First-principles data

surface reaction IrCl(CO)3(ads) → Ir(CO)3(ads) + Cl(ads) on Al/Ir-terminated IrAl(110) with 15.6 Ir adatoms per nm², 1.02 nm² cell by harmonic transition-state theory on r2SCAN+rVV10//rev-vdW-DF2 (remark: the same calculation in rev-vdW-DF2 missed its lab check on clean surfaces' barriers; may be too fast, as any rise to the separated fragments isn't counted) → log10 of the fraction of gas-phase collisions with the surface that lead to reaction at 300 °C 0.0
amorphous InGaZnO_x (In/Ga/Zn molar ratio 3/1/1), O atom (bonded to 2 In, 1 Ga and 1 Zn; 3.48 Å from the defect) at an O vacancy (charge 0; the missing O was bonded to 1 In and 2 Ga; nearest metals In at 1.4 Å, Ga at 1.8 Å, Ga at 2.3 Å, In at 3.5 Å and In at 3.5 Å) by HSE06 on r2SCAN geometries (remark: such values missed their lab check; a learned potential made the glass; it may ionize in a larger cell) → C_Q (e²qQ/h) of ¹⁷O 3.31 MHz
H-covered Si(110) with one adatom bound to each topmost Si, etch step F2(g) → F (on a further H) + F (on the site's own Si), with the surface's Si-Si (the named bond) and Si-H parted, which frees HF, with the surface's Si-Si formed (the first reaction of F2 near the Si-Si back bond of (*Si)(*SiH)2SiF), 1.25 nm² cell by HSE06-D3(BJ)//r2SCAN+rVV10 (remark: not checked against measurements) → reaction energy from separated reactants to product -5.93 eV
the gas-phase abstraction Sn(N(CH3)2)4 + CH3 → Sn(CH3NCH2)(N(CH3)2)3 + CH4 by PW6B95-D3(BJ)//ωB97X-D3(BJ) → ΔH of reaction at 298 K -70.6 kJ/mol
α-quartz SiO2(10-10) with 7.6 vicinal silanols per nm², loss peak (mostly the O-H stretch of hydrogen-bonded OH bonded to Si) in the infrared difference spectrum (after less before, reacting groups only, field normal to the surface, 20 cm-1 line width) of the step O-H* + HfCl4 → O-HfCl3* + HCl, 1.3 nm² cell by r2SCAN+rVV10 (remark: such values missed their lab check in r2SCAN+rVV10; the product may have lower forms) → harmonic vibrational frequency 3406 cm⁻¹
reaction cyclo[C(CH3)(NCH3)N(CH3)SiH]* → SiHC(CH3)(NCH3)2* on Ni/Si-terminated NiSi(010) (axes b < a < c) by harmonic transition-state theory on rev-vdW-DF2 (remark: this method missed its lab check on barriers) → base-10 logarithm of the forward reaction rate constant in s⁻¹ at 200 °C 10.6, base-10 logarithm of the forward reaction rate constant in s⁻¹ at 300 °C 11.1, base-10 logarithm of the forward reaction rate constant in s⁻¹ at 400 °C 11.4, log₁₀ of the backward rate constant k_b (s⁻¹) at 300 °C 9.5
amorphous Ga-Zn mixed oxide with a molar Ga-to-Zn ratio of 1:5, O atom (neighbours Ga at 1.82 Å (which has 3 O), Ga at 1.86 Å (4 O), Zn at 1.96 Å (4 O); 3.21 Å from the defect) at an O vacancy holding one H (charge 0; as H on metal; the missing O was bonded to 1 Ga and 2 Zn; nearest metals Zn at 1.8 Å, Zn at 2.1 Å, Zn at 2.7 Å, Ga at 2.7 Å and Zn at 2.8 Å) by HSE06 on r2SCAN geometries (remark: a learned potential made the glass; this form is never the stable one in HSE06) → local s spin magnetization inside the PAW sphere 0.007 electrons, p spin population ρ_p inside the atom's PAW sphere 0.072 electrons
TiSi2 (titanium disilicide) (space group Cmcm), vacancy-assisted Mg migration, on Si's site, paired with a vacancy of Si, axes a < c < b by r2SCAN → net atomic charge of Mg from Bader analysis, lowest-energy state 1.54 e, Mg magnetic moment in the lowest-energy configuration 0 μB, relaxation volume in the lowest-energy state 0.1 Å3, closest Mg-Si contact in the lowest-energy structure 2.59 angstrom, closest Mg-Ti contact in the lowest-energy structure 2.67 angstrom
RhH(PF3)4(a) → RhH(PF3)3(a) + PF3(a) on Rh(111) precovered with 5.7 × 10¹⁴ NH/cm², 1.57 nm² cell by harmonic transition-state theory on optB88-vdW//rev-vdW-DF2 (remark: the same calculation in rev-vdW-DF2 missed its lab check on clean surfaces' barriers; any barrier to entering the layer is left out; may be too fast, as any rise to the separated fragments isn't counted) → log10 of the reactive uptake coefficient at 300 °C, excluding site blocking by the layer -0.1
bare Ir(111), band of the symmetric W-Cl stretch of Cl bonded to Ir and W (one mode per cell) at the reacting site after the step WCl5 → WCl4* + Cl*, 1.0 nm² cell by PBEsol (remark: the product may have lower forms) → average length of the stretching bonds 2.378 angstrom
the gas-phase dissociation PtMe2(PMe3) → PtMe2 + PMe3 by PBE0-D3(BJ)//ωB97X-D3(BJ) (remark: not checked against measurements) → bond dissociation energy at 0 K 1.83 eV
cubic rocksalt (B1) GaN with lithium and hafnium substituting 12.5% and 25% of the cations, respectively, stress-free, one quasi-random Ga30Hf12Li6N48 cell by HSE06 on r2SCAN+rVV10 geometries (remark: the same calculation in r2SCAN+rVV10 missed its lab check) → energy relative to the wurtzite phase 312.2 meV per formula unit
polar orthorhombic (Pca21) HfO2 with Mg on 6.25% of the cation sites and compensating vacancies on 3.12% of the O sites, (111) film at -2% biaxial strain, one quasi-random Hf30Mg2O62 cell, uniform polarization reversal with the polar and spacer layers swapping roles by PBEsol (remark: the same calculation in r2SCAN+rVV10 missed its lab check; real films switch at far lower fields) → forward intrinsic coercive field (maximum-slope estimate from the switching path) 10.0 MV/cm, intrinsic switching field from the maximum slope of the energy path, backward 3.2 MV/cm
amorphous Si3N4 with 4.3 NH2 and 4.3 NH per nm², band of the rock of NH2 bonded to Si (the higher in wavenumber of 2 such; one mode per cell) at the reacting site after the step N-H* + Hf(NMe2)4 → N-Hf(NMe2)3* + HNMe2, 1.2 nm² cell by PBEsol (remark: not checked against measurements; one small patch, and a learned potential made the glass; the product may have lower forms) → per-cell infrared absorption intensity for light polarized normal to the surface 8.8 km/mol
Ti2CN (space group I41/amd), migration of the Cd interstitial, an ordered alloy by optB86b-vdW on r2SCAN geometries (remark: not checked against measurements) → migration energy along [100] 2.03 eV, activation energy for migration in three dimensions 2.35 eV, solution energy at the highest saddle point, relative to bulk Cd 13.58 eV, true interstitial energy above the ground-state configuration on a host lattice site 1.25 eV, migration barrier for purely interstitial diffusion, without occupying a host lattice site 0.78 eV
amorphous Al2O3 with 7.2 F per nm², F atom (bonded to C; one of 2 alike) of intact adsorbed CF2, coverage 0.90 per nm² by HSE06 ΔSCF on r2SCAN+rVV10 geometries (remark: not checked against measurements; one small patch, and a learned potential made the glass; the surface is metastable, as it has a lower form; at best metastable, as a reacted form is lower; less sure, as electrons probably drifted into a level that the hole pulls down) → F 1s binding energy minus that of F bonded to C in gaseous CF2 1.04 eV
INT2 structure on the aqueous-phase pathway for Si–Ge scission of Si(GeH3)2(OH)-GeH3 (a molecular model of SiGe) by the NH2O⁻ anion, 3 further explicit waters, etchant at 1 mol/L, associative path; at this point: with the bond broken and a new group on the center by B3LYP-D4/C-PCM → silicon–germanium separation along the bond to the leaving group 4.135 angstrom
θ-phase TaN(0001) with one monolayer of NH occupying the lattice sites of the next N layer, reaction N-H* + SiMe3(NMe2) → N-SiMe3* + HNMe2 (first ligand exchange), 0.89 nm² cell by rev-vdW-DF2//r2SCAN+rVV10 (remark: not checked against measurements; its electronic state is in doubt) → adsorption energy prior to reaction, negative for binding -0.53 eV, reaction energy ΔE, separated reactants → separated products -0.15 eV, reaction energy ΔE, separated reactants → adsorbed products (before desorption) -0.55 eV, product desorption energy 0.40 eV
amorphous Ga-Zn mixed oxide with a molar Ga-to-Zn ratio of 1:1, Ga atom (bonded to 4 O; 3.30 Å from the defect) at an O vacancy (charge +2; the missing O was bonded to 2 Ga and 1 Zn; nearest metals Ga at 1.9 Å, Zn at 2.0 Å, Ga at 2.7 Å, Ga at 3.3 Å and Zn at 3.4 Å) by HSE06 on r2SCAN geometries (remark: such values missed their lab check; a learned potential made the glass) → ⁷¹Ga C_Q 14.1 MHz
adsorbed Cl atom on the Si-terminated TaSi2(10-12) surface precovered with 15.7 F atoms/nm², 1.53 nm² cell by RPBE//rev-vdW-DF2 (remark: the same calculation in rev-vdW-DF2 missed its lab check on clean surfaces; the surface itself rearranges; the layer rearranges into a lower form than its reference; the search may have missed a lower arrangement of the layer; may include a further rebuilding of the surface) → adsorbate binding energy (negative = attractive) -1.88 eV, weakening of adsorption relative to the clean surface (positive if weaker) 1.23 eV
clean (0001) surface of ruthenium, band of the C-H stretch of CH3 bonded to Ru and Si (the lower in wavenumber of 2 such; 2 modes per cell) at the reacting site after the step SiHMe3 → SiMe3* + H*, 1.0 nm² cell by rev-vdW-DF2 (remark: the product may have lower forms) → average length of the stretching bonds 1.137 angstrom
initially bare TiN(100) slab with O in place of N at 8.4 per nm², recoil ejection of TiO3 from the surface, kick along the outward normal to the group TiO3 as a whole with ligands that it shared with its neighbours, which has 2 Ti-N and 12 O-Ti bonds to the surface and whose Ti lies 0.36 Å below the highest atom, 0.71 nm² cell at 0 K by r2SCAN → ⟨d(Ti-N)⟩ to the surface before the kick 2.01 angstrom, ⟨d(O-Ti)⟩ to the surface before the kick 2.18 angstrom, average length of the Ti-O bonds within the group before the kick 2.16 angstrom, total QTAIM charge of the group prior to recoil -2.67 e, Bader charge on the kicked Ti atom before the kick 1.64 e, pre-recoil average Bader net charge of the nitrogen atoms bonded to it -1.81 e
H adatom on H-precovered (11.2 per nm²), Al-terminated RuAl(100), 1.61 nm² cell by r2SCAN+rVV10//rev-vdW-DF2 (remark: the same calculation in rev-vdW-DF2 missed its lab check on clean surfaces; the clean surface's cell may differ in width) → weakening of adsorption relative to the clean surface (positive if weaker) -0.05 eV
amorphous InGaZnO_x (In/Ga/Zn molar ratio 5/1/6), O atom (bonded to 3 In and 1 Zn; 3.11 Å from the defect) at interstitial H (charge -1; as H on metal; nearest metals Zn at 1.7 Å, In at 1.9 Å, Zn at 2.2 Å, Zn at 3.3 Å and In at 3.5 Å) by r2SCAN (remark: such values missed their lab check; a learned potential made the glass; usually not the lowest form at this charge; the sign means little, as η is near 1) → C_Q (e²qQ/h) of ¹⁷O -1.63 MHz, EFG asymmetry parameter η 0.92